Simulation summary

We ran PBEsol (partly with r2SCAN force constants) + T-matrix on Ni at the C position (NiC) in 4H-SiC in P6_3mc (4H polytype, Ni displaced from the quasi-cubic C site into a vacancy-interstitial-like configuration, q = +2) (remark: not checked against measurements; the defect's scattering is probably a little low; a weak resonance can come from the cell's size; from a small supercell, whose images affect the defect strongly) and found that its resonant phonon-scattering frequency is 3.2 THz. When La at the Mg position (LaMg) in rock-salt MgO (charge state +1) is calculated with PBEsol (partly with r2SCAN force constants) + T-matrix (remark: not checked against measurements; the defect's scattering is probably a little low; a weak resonance can come from the cell's size), the resonant phonon-scattering frequency is 3.6 THz. When a substitutional Ru dopant (RuSi) in diamond cubic Si (zero net charge) is calculated with r2SCAN + T-matrix (remark: not checked against measurements), the resonant phonon-scattering frequency is 2.9 THz. We ran HSE06 (partly with r2SCAN force constants) + T-matrix on F on C's site in C in Fd-3m (charge -1, 2 unpaired electrons) (remark: not checked against measurements; leaves out scattering by the defect's spin or reorientation; from a small supercell, whose images affect the defect strongly) and found that its resonant phonon-scattering frequency is 7.2 THz. We ran PBEsol (partly with r2SCAN force constants) + T-matrix on Sb at the B position (SbB) in zinc-blende BN (charge state +2) (remark: not checked against measurements; the defect's scattering is probably a little low; a weak resonance can come from the cell's size; from a small supercell, whose images affect the defect strongly) and found that its resonant phonon-scattering frequency is 5.4 THz.